1. TlCl (Fm-3m): DFT (r2SCAN) average electron effective mass 0.35 mₑ; vs experimental value: TlCl (phase not stated): electron mass 0.551 m_e (polaron mass, at 5 K or lower, cyclotron resonance)
2. orthorhombic PdSi: PET-OMAD-S (machine-learned potential) Voigt–Reuss–Hill shear modulus 60.49 GPa, Hill-averaged Young's modulus 161.0 GPa, ν_H 0.331, polycrystalline P-wave velocity 5.576 km s⁻¹, transverse acoustic velocity v_T in polycrystalline form 2.805 km s⁻¹, Θ_D (elastic) 383.8 K
3. TaRhCo2 (P4/mmm): DFT-PBEsol formation energy per atom -0.37 eV per atom
4. BiLi6Sb (P4/mmm), 1 + 1 superlattice: DFT (r2SCAN) (remark: doubtful) average volume per atom 17.9 A^3/atom
5. WSiC2 (P-4m2): PET-OMAD-S (machine-learned potential) average volume per atom 11.6 A^3/atom
6. rock-salt NiH: PET-OMAD-S (machine-learned potential) average volume per atom 6.2 A^3/atom
7. TaTi2C2N (P-3m1), on the lattice of Hf2TaC2N: DFT (r2SCAN) density of electronic states g(E) within roughly 0.2 eV on either side of the Fermi level 0.385 states/eV per atom
8. tetragonal TiPbO3 (P4mm), at 5 GPa: hybrid DFT (HSE06) theoretical direct gap E_g,dir 3.002 eV